DFT results

amorphous SiO2 with a free OH density of 1.4 nm⁻², etch step (*O)SiF3 + HF(g) → *OH + SiF4(g) (HF breaking the last Si-O back bond, with a neighbouring group of the surface as the proton's relay; once the site has reacted with 2 HF), at the Si that starts bonded to F at 1.56, F at 1.57, F at 1.58 and O at 1.59 Å, whose 1.59 Å bond breaks, 1.45 nm² cell by RPBE//r²SCAN+rVV10 (remark: r2SCAN+rVV10 missed its lab check on barriers; a higher saddle may lie on the way; one patch of a glass that a learned potential made; one site of one small amorphous model; the saddle covers only a later part of the step; the saddle covers only part of the step; the surface is metastable, as it has a lower form) => reverse barrier height measured from the adsorbed product state 1.75 eV